RPBE ΔSCF on r²SCAN+rVV10 geometries gives a Si atom (in C6H18N3Si; bonded to 3 N, and to Si of the surface) of reacted SiH(NMe2)3 (split into C6H18N3Si (on Si) and H (on Ni)) on clean NiSi(010) (Pnma setting, b the shortest axis) (adsorbed at an areal density of 0.89/nm²) (remark: its lab check passed, but had no case like this; the thin slab distorts; the surface is metastable, as it has a lower form; other products may be lower) a Si 2p3/2 core-level binding energy relative to E_F (calibrated against one experimental peak) of 101.42 eV and an E_B(Si 2p3/2) − E_B(substrate Si 2p3/2) of 1.74 eV.
r²SCAN+rVV10 predicts that the initially clean, siloxane-terminated α-quartz SiO2(0001) surface after adsorption of 0.7 HBr molecules per nm² (periodic surface cell, 1.44 nm² in area) (remark: a rebuilt layer, which a real surface needn't reach; from a provisional projection) has a mean ICOHP of the intact Si–O back bonds before modification, for surface Si bonded to 1 Br of the added atoms of -9.12 eV and a mean ICOHP of the intact Si–O back bonds after modification, for surface Si bonded to 1 added Br of -8.74 eV.
LC-ωPBE-D3(BJ)/SMD//B3LYP-D4 predicts that the aqueous cleavage of the Si-O bond of Si(CH=CH2)(OH)2-OSiH3 (a cluster model of a low-k film or a silane's monolayer) by acid hydrolysis with H3O⁺ (3 further explicit waters, etchant at 1 mol/L, associative path) (remark: this method missed its lab check; a structure keeps a stray imaginary mode; probably too high, as the hydronium must stay beside the bond) has a Gibbs free energy barrier at 25 °C (largest rise from the reactants or any preceding minimum) of 88.6 kJ/mol and a decadic logarithm of the Eyring–Polanyi rate per bond in s⁻¹ at 25 °C with etchant at 1 mol dm⁻³ of -2.7.
DD-RSH-CAM + a hydrogenic model with r²SCAN's band mass gives Cu_i in germanium-I (remark: an unsure finite-size correction; a lower state may be missing; spin-orbit coupling matters here, and is left out; too shallow, from the light mass at Γ; less sure for a partly filled d or f shell; this method missed its lab check) an E(+1/0) - E_VBM of 0.71 eV and an E_CBM - E(+1/0) of 0.00 eV. As measured, Ge (Fd-3m) has a defect level above the valence band of 0.23 eV (for Cu, interstitial Cu, deep donor, level H3, p-type, DLTS) and a defect level above the valence band of 0.23 eV (single crystal, for Cu, interstitial, deep donor, DLTS).
rev-vdW-DF2 with HSE06 band edges predicts that Cl_i in monoclinic zirconium oxide (space group P21/c) (atoms exchanged with reservoirs of the pure elements) (remark: a lower state may be missing; not checked against measurements) has a formation energy for E_F in the middle of the band gap of 3.04 eV and a most stable charge state with the Fermi level at midgap of -1 e.
rev-vdW-DF2//r²SCAN+rVV10 gives the reaction [C6H5N]H* + HfCp(NMe2)3 → [C6H5N]Hf(C5H5)(NMe2)2* + HNMe2 (HfCp(NMe2)3 = (cyclopentadienyl)tris(dimethylamido)hafnium) at a full inhibitor layer of aniline (bound by aniline + OH* → C6H6N* + H2O; 4.2 per nm²), less one molecule per cell, on amorphous HfO2 film surface with an areal OH density of 6.7/nm² (1.19 nm² of surface per supercell) (remark: not checked against measurements; an unconfirmed saddle; one patch of a glass that a learned potential made) a TS energy relative to separated reactants of 1.12 eV and an activation energy from the adsorbed state of 1.85 eV.
r²SCAN+rVV10 gives the etch step (*Si)3Si• + CH3Cl(g) → (*Si)3SiCl + CH3(g) (the dangling bond taking Cl from CH3Cl) on H-terminated Si(111) (one H per surface Si atom) (simulation box with 1.15 nm² in-plane area) (remark: its k-points omit Γ, so the gap may be too wide) a HOMO level of the slab before the etch step (E_vac = 0) of -5.06 eV, a LUMO level of the slab before the etch step (E_vac = 0) of -3.96 eV and a vacuum-referenced energy of the slab's highest occupied state after reaction and desorption of any volatile product of -5.25 eV.
HSE06 predicts that Cl_i in amorphous In2O3 (for E_F at the CB minimum and ½Cl2 as the reservoir, at the position where Cl settles at charge -1 as chloride, with bond distances to In of 2.52, 2.68 and 2.81 Å) (remark: a learned potential made the glass; not checked against measurements; one site in one model; includes a lasting rearrangement of the glass) has a formation energy at charge -1 of 0.18 eV.
HSE06 at r²SCAN's lattice gives a nearest-neighbor Ti_Si–F_C pair in 4H-carborundum (4H structure, charge state +3, defect point group C1) a minimum F-Si bond distance at the defect site of 1.918 Å.
r2SCAN gives the 9 non-hydroxyl O atoms (those within 4 Å of the defect) at interstitial H (charge -1; as a hydroxyl; nearest metals Zn at 2.4 Å, In at 2.6 Å, In at 2.6 Å, In at 2.9 Å and Zn at 3.2 Å) in underdense amorphous InGaZnO4 of density 4.75 g/cm³ (remark: not checked against measurements; a learned potential made the glass; it may ionize in a larger cell; metals trap two of the electrons, and in HSE06 such forms are almost never as stable as charge +1; without the cell's charged background, about 0.2 eV higher per unit of positive charge) an initial-state contribution to the mean oxygen 1s binding-energy shift from the same atoms in the absence of the defect of -0.08 eV.
r2SCAN gives an H atom (neighbours In at 1.85 Å (which has 4 O), In at 1.97 Å (3 O); nearest O at 2.43 and 2.56 Å) at an O vacancy holding one H (charge -1; as H on metal; the missing O was bonded to 3 In; nearest metals In at 1.5 Å, In at 2.1 Å, In at 2.4 Å, Zn at 2.4 Å and In at 3.6 Å) in indium zinc oxide (amorphous, 2 In per 1 Zn) (remark: such values missed their lab check, which had only other elements; a learned potential made the glass; it may ionize in a larger cell; metals trap two of the electrons, and in HSE06 such forms are almost never as stable as charge +1; includes a lasting rearrangement of the glass) a ²H C_Q of 0.053 MHz and a quadrupolar asymmetry of 0.31.
scalar-relativistic CCSD(T) gives an isolated pair of neutral Cu and In atoms (lowest electronic state found, classical scattering by the repulsive part of the potential, by centre-of-mass energy) (remark: not checked against measurements; less sure, as one determinant describes the pair poorly) a transport cross section at 100 eV of 4.38 Å² and a transport cross section at 300 eV of 2.79 Å².